First-principles data

crystal	space group	case	method	remark	result
silver tin selenide (Ag2SnSe3)	Imm2, No. 44	Cr_Sn, in the growth that favours it most	r²SCAN+rVV10 with HSE06 band edges	-	defect formation energy E^f for a mid-gap Fermi level 1.32 eV
zincblende InP	F-43m, No. 216	N_P–P_In	r2SCAN	-	(2+/0) defect level above the top of the valence band 0.39 eV
rutile SnO2	P4_2/mnm, No. 136	La_Sn	r²SCAN with HSE06 band edges	further charges may be stable	(0/1−) defect level above the top of the valence band 0.95 eV; (0/1−) defect level below the bottom of the conduction band 1.89 eV
NbMo7	P4/mmm	(101) surface, ending in half a plane of Mo over 2 Mo and 2 Mo	r2SCAN	-	E_vac − EF 3.91 eV
Ge3O4	P4_2/mbc, No. 135	Va_O, site 8g at 0.33 0.83 0.25	r²SCAN with HSE06 band edges	further charges may be stable	PL band width W(300 K) for electron capture by the +1 state 0.56 eV
gallium telluride (GaTe)	P-6m2, No. 187	-	r²SCAN+rVV10	-	depth of the monolayer conduction band minimum below the vacuum level 3.69 eV; geometric thickness of one layer (without vdW radii) 4.95 angstrom; lattice strain on going from bulk to free-standing monolayer -0.2 %; bulk layer spacing d 8.46 angstrom; closest interlayer contact distance 4.23 angstrom
tantalum niobium boride (TaNbB)	Cmcm, No. 63	(001) facet, terminated by TaNbB over TaNbB	r2SCAN	-	Δz of surface Ta (positive away from the slab center) -0.09 angstrom; Δz of surface Nb (positive away from the slab center) -0.09 angstrom; Δz of surface B (positive away from the slab center) -0.19 angstrom
Bi12TiO20	I23	O vacancy, site 8c at 0.4 0.4 0.4	HSE06	further charges may be stable	(2+/0) defect level above the top of the valence band 3.24 eV; (2+/0) defect level below the bottom of the conduction band 0.29 eV